Calculated properties

## Ti5C4O in Immm
r2SCAN results
closest Ti–C contact distance: 2.06 Å
closest Ti–O contact distance: 2.15 Å

## TiP in P63/mmc, no. 194
r2SCAN results
E_form: -1.27 eV atom⁻¹
expt.: TiP (hexagonal, P63/mmc): formation enthalpy = -283 kJ/mol (298 K)

## MgNi3B in Pm-3m, no. 221
r2SCAN results
calculated energy gap: 0.00 eV

## SrSbF in P21/m, no. 11
r²SCAN+rVV10 results
ε2 at 0.5 eV excluding the intraband (Drude) term: 23
ε2 at 0.75 eV excluding the intraband (Drude) term: 39
ε2 at 1 eV excluding the intraband (Drude) term: 47
ε2 at 1.25 eV excluding the intraband (Drude) term: 25
ε2 at 1.5 eV excluding the intraband (Drude) term: 13
ε2 at 2 eV excluding the intraband (Drude) term: 3.9

## Cs3CuCl5 in Ibam, no. 72
r²SCAN+rVV10 results
net spin moment: 0.11 Bohr magnetons per atom

## YOsB2 in Pnma, no. 62
r2SCAN results
color coordinate L*: 75
CIE 1976 a* coordinate: -2
CIELAB yellow-blue coordinate b*: 4
CIELAB chroma: 4

## C40H24N2Ni2O10 in P-1, no. 2
r²SCAN+rVV10 results
45 component of the elastic stiffness tensor in Voigt notation: -5.8 GPa
46 component of the elastic stiffness tensor in Voigt notation: -0.2 GPa
56 component of the elastic stiffness tensor in Voigt notation: 2.8 GPa

## AgTe2 in P63/mmc, no. 194
HSE06 results
calculated energy gap: 0.00 eV

## NaUBr6 in C2/c
r²SCAN+rVV10 results
VB1–VB2 splitting in the spin channel of the VBM: 0.46 eV

## C14H18Co2N2O14 in P-1, no. 2
r²SCAN+U+rVV10 shifted to the HSE06 gap results
optical absorption edge at 1 μm⁻¹ (direct transitions only): 3.89 eV
calculated absorption onset energy minus bandgap: 0.01 eV
optical absorption edge at 10 μm⁻¹ (direct transitions only): 4.16 eV
direct absorption coefficient at 589 nm: 0.00 per μm
ideal solar cell efficiency for a 0.5 μm thick absorber with direct absorption only: 0.1 %

## TiTaP in Pnma, no. 62
r2SCAN results
Ti 3d projected DOS at the Fermi level (states/eV per Ti atom): 0.82
Ta 5d projected DOS at the Fermi level (states/eV per Ta atom): 0.41
P 3p projected DOS at the Fermi level (states/eV per P atom): 0.074

## Li2Mn(CO3)(PO4) in P21/m
r²SCAN+U results
effective density of states in the valence band at 300 K: 6.2e+20 per cm³
VB1–VB2 splitting in the spin channel of the VBM: 0.00 eV
absolute energy difference between the majority- and minority-spin VBMs: 0.87 eV

## MgCoAl3 in Pnma, no. 62
r2SCAN results
Co 3d projected DOS at the Fermi level (states/eV per Co atom): 1.07
Al 3p projected DOS at the Fermi level (states/eV per Al atom): 0.45

## Nb3ZnC2 in P63/mmc, no. 194
r2SCAN results
electric field gradient Vzz at Zn: -6.80 ×10²¹ V/m²
(Vxx − Vyy)/Vzz at the Zn site: 0.00
modulus of the zinc nuclear quadrupole coupling e²Qq/h: 20.1 MHz
highest-frequency Zn NQR line: 6.02 MHz
electric field gradient Vzz at C: 0.36 ×10²¹ V/m²
(Vxx − Vyy)/Vzz at the C site: 0.00

## V2Co3Ru in Cmmm
r2SCAN results
elastic shear modulus: 113 GPa
E-modulus: 286 GPa
Poisson's ratio ν: 0.27
ρ_calc: 8.85 g/cc
bulk modulus B: 207 GPa
Ranganathan–Ostoja-Starzewski anisotropy index: 0.91

## Hf3CAs in Cmcm, no. 63
r2SCAN results
calculated energy gap: 0.00 eV

## Al5As2PSe3 in Pmm2, no. 25
r2SCAN results
E_form: -0.81 eV atom⁻¹

## CrTiO4 in P21/c, no. 14
r²SCAN+U results
saturation magnetic polarisation Js: 0.39 T
spin polarization of the density of states at the Fermi level: 100 %

## V3CrMn2 in P4/mmm, no. 123
r2SCAN results
electric field gradient Vzz at Cr: 2.06 ×10²¹ V/m²
(Vxx − Vyy)/Vzz at the Cr site: 0.00
modulus of the chromium nuclear quadrupole coupling e²Qq/h: 7.48 MHz
highest-frequency Cr NQR line: 3.74 MHz
electric field gradient Vzz at Mn: -1.01 ×10²¹ V/m²
(Vxx − Vyy)/Vzz at the Mn site: 0.00

## Cu2PdGeSe4 in I-42m
r2SCAN results
ε2 at 0.5 eV excluding the intraband (Drude) term: 54
ε2 at 0.75 eV excluding the intraband (Drude) term: 16
ε2 at 1 eV excluding the intraband (Drude) term: 12
ε2 at 1.25 eV excluding the intraband (Drude) term: 6.5
ε2 at 1.5 eV excluding the intraband (Drude) term: 10
ε2 at 2 eV excluding the intraband (Drude) term: 5.5

## CaAgSn in Imm2, no. 44
r2SCAN results
calculated energy gap: 0.00 eV

## LaY2Ni in P4/mmm, no. 123
r2SCAN results
n(Ni 3d) per atom summed over filled states: 8.9
nickel 3d band centre (filled states only, Fermi level at zero): -1.87 eV

## GeTe2 in C2/c, no. 15
HSE06 results
calculated energy gap: 0.00 eV
expt.: GeTe2 (phase not stated): optical gap = 0.7 eV (film, crystallised by annealing at 200 C, 100 nm thick, Tauc plot)

## CoNi2Pt9 in P4/mmm, no. 123
r2SCAN results
plasma frequency ωp: 5.71 eV
root-mean-square Fermi velocity: 3.95 ×10⁵ m/s
ρλ: 7.00 ×10⁻¹⁶ Ω m²
plasma frequency along the direction where it is lowest: 5.42 eV
ωp,max: 5.85 eV
figure of merit ρλ along the optimal transport axis: 6.62 ×10⁻¹⁶ Ω m²